First-principles data

DFT (r2SCAN) predicts that Hf2CSb (P63/mmc) has a G of 62.3 GPa, a Young's modulus E of 165 GPa, a Poisson ratio of 0.32, a density of 11.8 g/cm^3, a bulk modulus of 153 GPa and an A^U of 2.0. r²SCAN+U gives K2NiWO2(PO4)2 (P41212) a P 3p electron count per atom (filled states) of 1.0, a P 3p-band center vs. VBM (occupied states) of -5.08 eV, an O 2p electron count per atom (filled states) of 5.0 and an O 2p-band center vs. VBM (occupied states) of -2.86 eV.